First-principles data

r2SCAN+U run on Co3(BO3)2 [P21212] finished: Co rms displacement from equilibrium along a, ⟨u_a²⟩^(1/2), at 298 K = 0.073 angstrom, Co rms displacement from equilibrium along b, ⟨u_b²⟩^(1/2), at 298 K = 0.073 angstrom, rms thermal displacement of Co atoms parallel to c at 298 K = 0.074 angstrom, B rms displacement from equilibrium along a, ⟨u_a²⟩^(1/2), at 298 K = 0.065 angstrom, B rms displacement from equilibrium along b, ⟨u_b²⟩^(1/2), at 298 K = 0.073 angstrom, rms thermal displacement of B atoms parallel to c at 298 K = 0.073 angstrom
r²SCAN run on TiPt8 [I4/mmm], at 300 K finished: cutoff frequency for 50% of the phonon heat transport = 68 1/cm, cutoff frequency for 90% of the phonon heat transport = 129 1/cm
r²SCAN run on cubic Laves phase Cr2Ta finished: superconducting gap parameter Δ = 1.2 meV, superconducting gap spread = 26 %, London length λL = 62 nm, superconducting coherence length = 30 nm, phonon-enhanced Sommerfeld coefficient = 11 mJ/(K² mol of formula units), sum of the spin-up and spin-down DOS at the Fermi energy = 0.91 per eV per atom
GGA-PBEsol run on L10 manganese aluminum finished: a-axis resistivity at 300 K = 14 micro-ohm cm, ρ (I ∥ c) at 300 K = 15 micro-ohm cm